[r2SCAN meta-GGA] strontium ruthenium iridium selenide (SrRuIrSe6) (space group P312, trigonal): formation energy per atom = -0.55 eV per atom
[DFT (PBEsol)] intermetallic HfPtNiZn (space group F-43m, cubic): formation energy per atom = -0.65 eV per atom
[r2SCAN meta-GGA] OPRhY (space group P4/nmm, tetragonal): formation energy per atom = -2.26 eV per atom
[BEEF-vdW] AtIPb (space group Cm, monoclinic): formation energy per atom = -0.86 eV per atom